Simulation summary

With RPBE//rev-vdW-DF2, we obtain for the reaction Hf(CH3)2Cp2* → Hf(CH3)Cp2* + CH3* on Hf/N-terminated HfN(100) (remark: this method puts whole depositions too far uphill; an adsorbed state has a lower form, perhaps behind a barrier) a reaction energy (each species adsorbed separately) of 0.09 eV.